Computed values

Cl substituting for Al at the Σ3 (111)[1-10] symmetric tilt grain boundary in RhAl with the CsCl structure, substituting on the most compressed Al site, one solute atom per 0.61 nm² by r²SCAN (remark: not checked against measurements; the solute relaxes over 1 Å off that site) → segregation energy from a substitutional site in bulk RhAl (negative if bound) -0.53 eV